Calculated properties

Task: estimate the GGA-PBE result for SrTiO3 (P4mm).
Answer: density ρ 4.946 g/cc, average nearest-neighbor distance 2.078 Å, cell length a 3.932 Å, cell parameter along the c axis 3.983 Å and mean Sr–neighbor distance (4 nearest neighbors) 2.718 Å
Experimentally, SrTiO3 (Pm-3m) has a density of 5.1 g/cm³ (synthetic, specific gravity).

Q: What does r²SCAN give for SrCaN (P2/m) (1 + 1 superlattice)?
A: The density ρ is 2.907 g/cc, the average nearest-neighbor distance is 2.478 Å, the cell length a is 6.429 Å, the b lattice parameter is 3.720 Å, the cell parameter along the c axis is 6.964 Å and the lattice angle β of the conventional cell is 103.6 °.

Task: estimate the r²SCAN+rVV10 result for a sheet of SbBiSeTe2 (remark: doubtful).
Answer: E_vac − E_VBM 5.33 eV

Q: What does PET-MAD-S 1.6 (machine-learned potential) give for ordered In₀.₅Ga₀.₂₅Al₀.₂₅Sb₀.₅As₀.₅ (Pmm2) (2/2 superlattice)?
A: The bulk modulus is 52 GPa.

Task: estimate the GGA-PBE result for Ti₂AgCu (P4mm).
Answer: atomic volume 15.8 Å³ per atom

Q: What does SevenNet-l3i5 (machine-learned potential) give for ZrWN2 (P-6m2) (4 + 4 superlattice)?
A: The atomic volume is 11.5 Å³ per atom.

Q: What does GGA-PBEsol give for AlGaCO (P3m1) (3/3 superlattice)?
A: The atomic volume is 11.9 Å³ per atom.

Task: estimate the TPSS result for ε-titanium dihydride.
Answer: average DOS within approximately ±0.4 eV of the Fermi level 0.373 states/eV per atom

Task: estimate the vdW-DF2 result for MnPtPdNi (Pmmm).
Answer: calculated electronic band gap 0.00 eV

Task: estimate the BLYP result for ordered ZnSe₀.₅S₀.₅ (Cm).
Answer: calculated electronic band gap 1.61 eV

Q: What does SevenNet-0 (machine-learned potential) give for Zr₃Nb₃Hg₂ (P321) (3/3 superlattice)?
A: The bulk modulus is 111 GPa.

Task: estimate the GGA-PBEsol result for SrPbBiTaO₆ (Cm) (1/1 superlattice) (remark: doubtful).
Answer: hole effective mass m_h* harmonically averaged over directions 0.715 m_0

Task: estimate the SevenNet-l3i5 (machine-learned potential) result for LaScAl₂O₆ (P4/mmm) (1/1 superlattice).
Answer: enthalpy of formation -3.06 eV/atom

Q: What does rev-vdW-DF2 give for a 2D form of FeBr₂ (ferrous bromide) (bilayer, parallel stacking, Br over Br)?
A: The net magnetization is 1.33 μ_B/atom.

Q: What does GGA-PBEsol give for HfZrN2 (C2/m)?
A: The cell length a is 10.60 Å, the b lattice parameter is 3.199 Å, the cell parameter along the c axis is 5.549 Å, the density ρ is 10.67 g/cc, the average nearest-neighbor distance is 2.248 Å and the lattice angle β of the conventional cell is 100.1 °.

Task: estimate the WC result for ordered Hf₀.₅Zr₀.₅V₂ (Pmma) (2/2 superlattice) (remark: doubtful: it includes the strain energy of another functional's geometry).
Answer: enthalpy of formation 0.04 eV/atom

Task: estimate the r²SCAN+SOC result for ZrWGe₂Si₂ (Amm2).
Answer: average DOS within approximately ±0.4 eV of the Fermi level 0.325 states/eV per atom

Task: estimate the GGA-PBE result for a 2D form of NbSe₂ (niobium(IV) selenide) (bilayer, 180° twist, Se on top of Se).
Answer: average DOS within approximately ±0.2 eV of the Fermi level 0.886 states/eV per atom

Q: What does GGA-PBEsol give for AgPt (Pmmn) (2/2 superlattice)?
A: The atomic volume is 15.7 Å³ per atom.

Task: estimate the PBE+D3(BJ) result for a 2D form of ordered InTe₀.₅Se₀.₅ (bilayer, one layer rotated by 180°, Se directly above In) (remark: doubtful).
Answer: electron affinity 4.24 eV

Q: What does PBE+D3(BJ) give for MoTaSe₂S₂ (P3m1) (4/4 superlattice)?
A: The enthalpy of formation is -0.90 eV/atom.

Task: estimate the optB88-vdW result for a 2D form of WS₂ (tungsten disulphide).
Answer: E_vac − E_VBM 5.97 eV

Task: estimate the r²SCAN result for ordered BaZr₀.₅Ti₀.₅O₃ (P4/mmm) (2/2 superlattice).
Answer: density ρ 6.112 g/cc, average nearest-neighbor distance 2.191 Å, cell length a 4.118 Å, cell parameter along the c axis 16.34 Å, mean Ti–neighbor distance (6 nearest neighbors) 2.022 Å and mean Zr–neighbor distance (6 nearest neighbors) 2.084 Å

Q: What does SevenNet-l3i5 (machine-learned potential) give for ordered SnTe₀.₂₅S₀.₂₅Se₀.₅ (P4/mmm) (1/1 superlattice)?
A: The enthalpy of formation is -0.37 eV/atom.